Ni(PF3)2 on the Al/Ni-terminated (110) surface of NiAl by rev-vdW-DF2 (remark: this method missed its lab check) -> formation energy (against Ni(s), HF(g), PH3(g) and H2(g)) -4.62 eV